formula & space group & method & enthalpy of formation [eV atom⁻¹] \\
\hline
Cs3Nb2AsSe11 & Cc & r2SCAN+rVV10 & -0.90 \\
C10H9N3O4 & P-1 & r2SCAN+rVV10 & -0.23 \\
Ca3Al2Sb4 & C2/c & r2SCAN+rVV10 & -0.83 \\
KAlP$_{2}$O$_{7}$ & P2$_{1}$/c, #14 & DFT (r2SCAN) & -2.72 \\
Mn$_{4}$AlSnC$_{2}$ & P$\bar{6}$m2, #187 & DFT (r2SCAN) & -0.04 \\
Zr$_{2}$CoPdCu & P2$_{1}$/m, #11 & DFT (r2SCAN) & -0.33 \\
SrBeTh$_{2}$N$_{4}$ & Cmcm, #63 & DFT (r2SCAN) & -1.51 \\
La$_{4}$NBrCl$_{4}$ & C2/m, #12 & r2SCAN+rVV10 & -2.23 \\